DFT results

Crystal, System, Theory, Remark, Result
"In-Ga-Zn oxide (amorphous, 3:1:1 metal atomic ratio)", "O atom (bonded to 3 In and 1 Zn at 1.89 to 2.25 Å), defect-free quenched configuration #5", LAK on r2SCAN geometries, such values missed their lab check; a learned potential made the glass, C_Q(¹⁷O) 1.48 MHz
amorphous Ga2O3, "O atom (bonded to 3 Ga; 2.39 Å from the defect) at an O vacancy with one H 2.5 Å away (charge -1; as H on metal; the missing O was bonded to 3 Ga; the metals nearest to the vacant site are Ga at 1.1 Å, Ga at 1.6 Å, Ga at 2.5 Å, Ga at 3.1 Å and Ga at 3.4 Å)", r²SCAN, such values missed their lab check; a learned potential made the glass; metals trap two of the electrons, C_Q(¹⁷O) 6.63 MHz; EFG asymmetry parameter η 0.22
amorphous gallium-zinc oxide (2:1 Ga:Zn), "O atom (bonded to 2 Ga and 1 Zn; 3.98 Å from the defect) at interstitial H (charge -1; as a hydroxyl; nearest metals Ga at 2.4 Å, Zn at 2.5 Å, Zn at 3.1 Å, Ga at 3.1 Å and Zn at 3.2 Å)", LAK on r2SCAN geometries, such values missed their lab check; a learned potential made the glass; it may ionize in a larger cell; metals trap two of the electrons, C_Q(¹⁷O) 4.70 MHz
amorphous gallium-zinc oxide (5:1 Ga:Zn), "O atom (bonded to 2 Ga and 2 Zn at 1.85 to 2.48 Å), defect-free quenched configuration #6", r2SCAN with semicore states, such values missed their lab check; a learned potential made the glass, C_Q(¹⁷O) 4.77 MHz
amorphous In-Ga-Zn oxide (In:Ga:Zn = 1:4:1), "O atom (bonded to 2 In and 1 Ga; 3.32 Å from the defect) at interstitial H (charge -1; as H on metal; nearest metals In at 1.9 Å, In at 2.1 Å, Ga at 2.8 Å, In at 3.0 Å and Ga at 3.0 Å)", HSE06 on r2SCAN geometries, such values missed their lab check; a learned potential made the glass; usually not the lowest form at this charge, C_Q(¹⁷O) 5.99 MHz
a-InGaZnO₄ obtained at a quenching rate of 3 K ps⁻¹, "O atom (bonded to 2 In and 1 Ga; 3.64 Å from the defect) at interstitial H (charge -1; as a hydroxyl; nearest metals Ga at 2.4 Å, Ga at 2.4 Å, Zn at 2.6 Å, Ga at 3.2 Å and Ga at 3.3 Å)", r²SCAN, "such values missed their lab check; a learned potential made the glass; it may ionize in a larger cell; metals trap two of the electrons, and in HSE06 such forms are almost never as stable as charge +1", C_Q(¹⁷O) 3.80 MHz; EFG asymmetry parameter η 0.56
amorphous In-Zn oxide (In:Zn = 2:1), "O atom (bonded to 2 In and 1 Zn; 2.86 Å from the defect) at an O vacancy (charge 0; the missing O was bonded to 3 In and 1 Zn; nearest metals In at 1.6 Å, Zn at 1.8 Å, In at 2.0 Å, In at 2.9 Å and In at 3.7 Å)", r²SCAN, such values missed their lab check; a learned potential made the glass; includes a lasting rearrangement of the glass, C_Q(¹⁷O) 3.80 MHz; EFG asymmetry parameter η 0.41
"In-Ga-Zn oxide (amorphous, 1:1:2 metal atomic ratio)", "O atom (bonded to 1 In, 1 Ga and 2 Zn; to 1 In, 1 Ga and 1 Zn without the defect; 2.80 Å from the defect) at interstitial H (charge +1; as a hydroxyl; nearest metals Zn at 2.4 Å, Zn at 2.4 Å, Zn at 2.5 Å, In at 2.7 Å and Zn at 2.8 Å)", r²SCAN, such values missed their lab check; a learned potential made the glass; includes a lasting rearrangement of the glass, C_Q(¹⁷O) 2.06 MHz; EFG asymmetry parameter η 0.89
"In-Ga-Zn oxide (amorphous, 1:3:6 metal atomic ratio)", "O atom (bonded to 1 In, 1 Ga and 1 Zn; 3.09 Å from the defect) at interstitial H (charge -1; as a hydroxyl; nearest metals Ga at 2.5 Å, Zn at 2.7 Å, Ga at 2.8 Å, Zn at 2.9 Å and In at 2.9 Å)", LAK on r2SCAN geometries, "such values missed their lab check; a learned potential made the glass; metals trap two of the electrons, and in HSE06 such forms are almost never as stable as charge +1; includes a lasting rearrangement of the glass", C_Q(¹⁷O) 3.46 MHz
amorphous indium-zinc oxide (1:5 In:Zn), "O atom (bonded to 4 Zn at 1.88 to 2.09 Å), defect-free quenched configuration #4", r2SCAN with semicore states, such values missed their lab check; a learned potential made the glass, C_Q(¹⁷O) 3.11 MHz
amorphous gallium-zinc oxide (1:1 Ga:Zn), "O atom (bonded to 4 Zn; 3.13 Å from the defect) at an O vacancy (charge +2; the missing O was bonded to 2 Ga and 2 Zn; nearest metals Ga at 1.9 Å, Zn at 2.2 Å, Zn at 2.3 Å, Ga at 3.3 Å and Zn at 3.6 Å)", r²SCAN, such values missed their lab check; a learned potential made the glass; includes a lasting rearrangement of the glass, C_Q(¹⁷O) -1.42 MHz; EFG asymmetry parameter η 0.63
amorphous In-Ga oxide (In:Ga = 1:2), "O atom (bonded to 1 In and 2 Ga at 1.84 to 2.11 Å) (the higher in coupling of 2 such), defect-free, quenched sample 7", r2SCAN with semicore states, such values missed their lab check; a learned potential made the glass, C_Q(¹⁷O) 4.05 MHz